DFT results

| crystal | space group | case | theory | work function φ [eV] | measured |
|---|---|---|---|---|---|
| (001)-oriented Au3 Pd4 surface | C2/m | - | r2SCAN meta-GGA | 5.2 | - |
| (110)-oriented Si3 U1 surface | Pm-3m | - | r2SCAN meta-GGA | 4.1 | - |
| MoPt3 | Pmmn | (100) surface | r2SCAN meta-GGA | 5.3 | - |
| (114)-oriented Cu5 Ge1 Zn2 surface | I4/mmm | - | r2SCAN meta-GGA | 4.8 | - |
| (110)-oriented Hf1 Si1 V1 surface | P4/nmm | - | r2SCAN meta-GGA | 4.0 | - |
| (110)-oriented orthorhombic PtSi surface | - | - | r2SCAN meta-GGA | 4.8 | PtSi (Pnma): work function = 5.4 eV (300 K) |
| (210)-oriented Mn1 Pd2 surface | Pnma | - | r2SCAN meta-GGA | 4.7 | - |
| Nb6Si5 | Ibam | (001) surface | r2SCAN meta-GGA | 3.6 | - |